At the r2SCAN meta-GGA level, the yttrium protactinium oxide Y6PaO12 in R-3, no. 148 shows an electron occupation of the 2p subshell per oxygen atom of 4.8 and an occupied O 2p band center relative to the Fermi level of -1.69 eV.

According to r2SCAN meta-GGA, KBi3O4Br2 in Amm2 has an electron occupation of the 2p subshell per oxygen atom of 5.0, an occupied O 2p band center relative to the valence band maximum of -2.17 eV, an electron occupation of the 4p subshell per bromine atom of 5.6 and an occupied Br 4p band center relative to the valence band maximum of -1.18 eV.

At the r²SCAN+U+rVV10 level, MgFe2I8 in C2/m shows an electron occupation of the 3d subshell per iron atom of 6.1, an occupied Fe 3d band center relative to the valence band maximum of -5.44 eV, an electron occupation of the 5p subshell per iodine atom of 5.4 and an occupied I 5p band center relative to the valence band maximum of -1.51 eV.

At the r2SCAN meta-GGA level, intermetallic ScZr2Ru4Al in R-3m, no. 166 shows an electron occupation of the 3p subshell per aluminum atom of 2.1 and an occupied Al 3p band center relative to the Fermi level of -3.19 eV.

At the r2SCAN meta-GGA level, the samarium copper tin sulfide Sm3CuSnS7 in P6_3, no. 173 shows an electron occupation of the 3p subshell per sulfur atom of 4.7 and an occupied S 3p band center relative to the valence band maximum of -2.58 eV.

At the r2SCAN meta-GGA level, intermetallic Sc6MgSn in P4/mmm, no. 123 shows an electron occupation of the 3d subshell per scandium atom of 1.9, an occupied Sc 3d band center relative to the Fermi level of -1.03 eV, an electron occupation of the 5s subshell per tin atom of 1.4, an occupied Sn 5s band center relative to the Fermi level of -7.95 eV, an electron occupation of the 5p subshell per tin atom of 3.5 and an occupied Sn 5p band center relative to the Fermi level of -2.66 eV.

According to r²SCAN+rVV10, F8Sb2Sn in C2/m, no. 12 has an electron occupation of the 5s subshell per tin atom of 1.9, an occupied Sn 5s band center relative to the valence band maximum of -3.14 eV, an electron occupation of the 5p subshell per tin atom of 0.6, an occupied Sn 5p band center relative to the valence band maximum of -4.41 eV, an electron occupation of the 5s subshell per antimony atom of 1.7 and an occupied Sb 5s band center relative to the valence band maximum of -5.37 eV.

At the r2SCAN meta-GGA level, the palladium gallium antimonide Pd12Ga3Sb in P4/mmm, no. 123 shows an electron occupation of the 5s subshell per antimony atom of 1.6, an occupied Sb 5s band center relative to the Fermi level of -9.73 eV, an electron occupation of the 5p subshell per antimony atom of 3.0 and an occupied Sb 5p band center relative to the Fermi level of -4.90 eV.